{"compound": "RePt3O6", "space_group": "Cmmm", "system": "on the lattice of MnPt3O6", "method": "r2SCAN+rVV10", "D(E) averaged from about 0.2 eV below to about 0.2 eV above EF [states/eV per atom]": 0.488}